Simulation summary

crystal	symmetry	case	theory	remark	∫(ρ↑ − ρ↓) dV over the atom's Voronoi cell [electrons]
o-HfO2	Pca2_1, no. 29	Sc-on-Hf substitution next to a Zr-on-Hf substitution, charge 0, spin 1/2, about C1 symmetry, nucleus: Hf with 7 O at 2.03 to 2.24 Å, 2.24 Å from the atom with the most spin	PBEsol on HSE06 geometries	the electron may be partly the host's own	-0.008